Calculated properties

1. monoclinic Na8TiSn3O12 in C2: r2SCAN+D3(BJ) (remark: doubtful: it includes the strain energy of another functional's geometry) energy of mixing from Na2TiO3 and Na2SnO3 in the C2/c structure 13.22 meV/atom